First-principles data

According to HISS, V_N near the Si3N4/Si(001) interface (0.5 Å into the Si from interface 2, at a site bonded to 3 Si) (remark: one site in one model; the carrier is trapped on other atoms nearby; its rebonding leaves an atom further out short of a bond; the same calculation in HSE06 missed its lab check) has a trap energy ET − EV for the +1/0 transition, referenced to the Si valence band of 0.11 eV.

At the r²SCAN level, a Si vacancy near the HfO2/Si(001) interface (3.1 Å deep in Si, interface 1, top HfO2/Si(001) interface) (remark: one site in one model; includes a wider rearrangement of the stack; the carrier is trapped on other atoms nearby; the same calculation in HSE06 missed its lab check) shows a trap energy ET − EV for the +1/0 transition, referenced to the Si valence band of 0.53 eV.

According to r²SCAN, a Si vacancy near the Si2N2O/Si(001) interface (3.5 Å into the Si from interface 2, at a site bonded to 4 Si) (remark: one site in one model; a nearby site is lower; a lower state of another sort isn't counted; includes a wider rearrangement of the stack; its rebonding leaves an atom further out short of a bond; not converged with the cell's size; the same calculation in HSE06 missed its lab check) has a trap energy ET − EV for the +1/0 transition, referenced to the Si valence band of 0.33 eV.

At the r²SCAN level, interstitial Si near the interface of Si4O5N2 on Si(001) (in a-Si4O5N2, 0.3 Å from interface 1, nearest neighbours 1 N + 3 Si (q = +2) and 1 O + 2 Si (q = -2)) (remark: one site in one model; one charge is only metastable; includes a wider rearrangement of the stack; the defect moves or rebonds away from this site; a charge may be bound only by the small cell; the same calculation in HSE06 missed its lab check) shows a trap energy ET − EV for the -1/-2 transition, referenced to the Si valence band of 1.38 eV.